Computed values

When melt-quenched amorphous Ti–Ba–O (22.8 at.% Ti, 15.8 at.% Ba and 61.4 at.% O) is calculated with r2SCAN+rVV10 (remark: a learned potential made the glass), the glass-limit thermal conductivity at room temperature from Cahill's formula is 0.76 W/m-K, the Cahill minimum lattice thermal conductivity κ_min at high temperature is 0.82 W/m-K, the longitudinal sound velocity is 4.56 km/s and the shear wave speed is 2.28 km/s.
We ran r2SCAN+rVV10 on melt-quenched amorphous GeAsSe (atomic ratio Ge:As:Se = 42:27:31) (remark: a learned potential made the glass; its conductivities tend to be high) and found that its glass-limit thermal conductivity at room temperature from Cahill's formula is 0.40 W/m-K, its Cahill minimum lattice thermal conductivity κ_min at high temperature is 0.41 W/m-K, its longitudinal sound velocity is 3.05 km/s and its shear wave speed is 1.70 km/s.
We ran r2SCAN+rVV10 on melt-quenched amorphous Si–Al–O–N (31.4 at.% Si, 8.9 at.% Al, 26.9 at.% O and 32.8 at.% N) (remark: a learned potential made the glass) and found that its glass-limit thermal conductivity at room temperature from Cahill's formula is 1.5 W/m-K, its Cahill minimum lattice thermal conductivity κ_min at high temperature is 2.0 W/m-K, its longitudinal sound velocity is 8.60 km/s and its shear wave speed is 4.97 km/s.
When melt-quenched amorphous Si–B–O (31.1 at.% Si, 2.7 at.% B and 66.2 at.% O) is calculated with r2SCAN+rVV10 (remark: a learned potential made the glass; the cells have voids), the glass-limit thermal conductivity at room temperature from Cahill's formula is 1.0 W/m-K, the Cahill minimum lattice thermal conductivity κ_min at high temperature is 1.2 W/m-K, the longitudinal sound velocity is 5.87 km/s and the shear wave speed is 3.42 km/s.
When melt-quenched amorphous Zr–Bi–Ti–Hf–O (20 at.% Zr, 6.5 at.% Bi, 5.5 at.% Ti, 2.4 at.% Hf and 65.6 at.% O) is calculated with r2SCAN+rVV10 (remark: a learned potential made the glass), the glass-limit thermal conductivity at room temperature from Cahill's formula is 0.92 W/m-K, the Cahill minimum lattice thermal conductivity κ_min at high temperature is 1.0 W/m-K, the longitudinal sound velocity is 5.06 km/s and the shear wave speed is 2.64 km/s.
We ran r2SCAN+rVV10 on melt-quenched amorphous GeAsSe (atomic ratio Ge:As:Se = 45:17:38) (remark: a learned potential made the glass; its conductivities tend to be high) and found that its glass-limit thermal conductivity at room temperature from Cahill's formula is 0.40 W/m-K, its Cahill minimum lattice thermal conductivity κ_min at high temperature is 0.41 W/m-K, its longitudinal sound velocity is 3.07 km/s and its shear wave speed is 1.72 km/s.
We ran r2SCAN+rVV10 on amorphous Ge31As22S26Se21 (remark: a learned potential made the glass; its conductivities tend to be high) and found that its glass-limit thermal conductivity at room temperature from Cahill's formula is 0.37 W/m-K, its Cahill minimum lattice thermal conductivity κ_min at high temperature is 0.38 W/m-K, its longitudinal sound velocity is 2.87 km/s and its shear wave speed is 1.60 km/s.
When melt-quenched amorphous In–Al–Ga–Sn–O (26 at.% In, 6.3 at.% Al, 4.3 at.% Ga, 2.8 at.% Sn and 60.6 at.% O) is calculated with r2SCAN+rVV10 (remark: a learned potential made the glass), the glass-limit thermal conductivity at room temperature from Cahill's formula is 0.92 W/m-K, the Cahill minimum lattice thermal conductivity κ_min at high temperature is 1.0 W/m-K, the longitudinal sound velocity is 4.99 km/s and the shear wave speed is 2.57 km/s.
When melt-quenched amorphous Si–Al–O–N (40.6 at.% Si, 2.1 at.% Al, 2.9 at.% O and 54.4 at.% N) is calculated with r2SCAN+rVV10 (remark: a learned potential made the glass), the glass-limit thermal conductivity at room temperature from Cahill's formula is 1.6 W/m-K, the Cahill minimum lattice thermal conductivity κ_min at high temperature is 2.4 W/m-K, the longitudinal sound velocity is 10.0 km/s and the shear wave speed is 5.82 km/s.
When melt-quenched amorphous Zr–Al–Hf–O–N (18.4 at.% Zr, 11.9 at.% Al, 8 at.% Hf, 43.8 at.% O and 17.9 at.% N) is calculated with r2SCAN+rVV10 (remark: a learned potential made the glass), the glass-limit thermal conductivity at room temperature from Cahill's formula is 1.1 W/m-K, the Cahill minimum lattice thermal conductivity κ_min at high temperature is 1.3 W/m-K, the longitudinal sound velocity is 6.05 km/s and the shear wave speed is 3.13 km/s.
We ran r2SCAN+rVV10 on melt-quenched amorphous Hf–Ta–Si–O (21.3 at.% Hf, 6.8 at.% Ta, 4.2 at.% Si and 67.8 at.% O) (remark: a learned potential made the glass) and found that its glass-limit thermal conductivity at room temperature from Cahill's formula is 0.85 W/m-K, its Cahill minimum lattice thermal conductivity κ_min at high temperature is 0.93 W/m-K, its longitudinal sound velocity is 4.52 km/s and its shear wave speed is 2.38 km/s.
We ran r2SCAN+rVV10 on melt-quenched amorphous SbPSe (atomic ratio Sb:P:Se = 40:9:51) (remark: a learned potential made the glass; its conductivities tend to be high) and found that its glass-limit thermal conductivity at room temperature from Cahill's formula is 0.28 W/m-K, its Cahill minimum lattice thermal conductivity κ_min at high temperature is 0.28 W/m-K, its longitudinal sound velocity is 2.33 km/s and its shear wave speed is 1.25 km/s.
When melt-quenched amorphous Al–Zr–Lu–O (22.7 at.% Al, 11 at.% Zr, 4.2 at.% Lu and 62.2 at.% O) is calculated with r2SCAN+rVV10 (remark: a learned potential made the glass), the glass-limit thermal conductivity at room temperature from Cahill's formula is 1.2 W/m-K, the Cahill minimum lattice thermal conductivity κ_min at high temperature is 1.4 W/m-K, the longitudinal sound velocity is 6.41 km/s and the shear wave speed is 3.39 km/s.
When amorphous Hf40Si34Al26 oxide is calculated with r2SCAN+rVV10 (remark: a learned potential made the glass), the glass-limit thermal conductivity at room temperature from Cahill's formula is 0.98 W/m-K, the Cahill minimum lattice thermal conductivity κ_min at high temperature is 1.1 W/m-K, the longitudinal sound velocity is 5.09 km/s and the shear wave speed is 2.81 km/s.
When melt-quenched amorphous Hf–Ti–Y–O (18.8 at.% Hf, 10.3 at.% Ti, 5.1 at.% Y and 65.8 at.% O) is calculated with r2SCAN+rVV10 (remark: a learned potential made the glass), the glass-limit thermal conductivity at room temperature from Cahill's formula is 0.94 W/m-K, the Cahill minimum lattice thermal conductivity κ_min at high temperature is 1.1 W/m-K, the longitudinal sound velocity is 4.91 km/s and the shear wave speed is 2.56 km/s.
We ran r2SCAN+rVV10 on melt-quenched amorphous Zn–In–O (28.3 at.% Zn, 17.4 at.% In and 54.3 at.% O) (remark: a learned potential made the glass) and found that its glass-limit thermal conductivity at room temperature from Cahill's formula is 0.90 W/m-K, its Cahill minimum lattice thermal conductivity κ_min at high temperature is 1.0 W/m-K, its longitudinal sound velocity is 4.93 km/s and its shear wave speed is 2.43 km/s.